Computed values

DFT-HSE06 run on BiFeMnO₆Sr (R3, no. 146) finished: calculated Eg = 2.61 eV